Computed values

ordered PtGe₀.₂₅Si₀.₇₅ (Pm, #6), -1.2% biaxial strain parallel to (100) / PBE / longest distance from Pt to its first shell of neighbours 3.086 Å / strain normal to the (100) plane 1.368 %
PtPdGa₂ (P4/mmm, #123) / AM05 / density of states within about 0.2 eV of the Fermi level 0.349 states/eV per atom / mean Fermi velocity 8.302 10⁵ m/s
Hf₂VSe₆, free-standing 2D crystal, ε_biax = -1.2% in plane / PBEsol / net moment 0.13 μB/atom
LaLuO₃ (R3̄c, #167) / PBE (remark: doubtful) / mean electron mass 6.02 m_e